First-principles data

PBEsol ΔSCF on r2SCAN+rVV10 geometries predicts that a C atom (in C3H9HfO3; bonded to 3 H and O; C-O 1.45 Å) of reacted Hf(OMe)4 (split into C3H9HfO3 (on O and Si) and CH3O (on Si)) on dehydrated a-SiO2 (strained, exposed Si sites, 1.4 free OH nm⁻²) (surface coverage 0.69 nm⁻²) (remark: its lab check passed, but had no case like this; one small patch, and a learned potential made the glass; the surface is metastable, as it has a lower form; other products may be lower) has a core-level C 1s binding energy (from the vacuum level of the adsorbate-free surface, calibrated to one measured line) of 292.67 eV.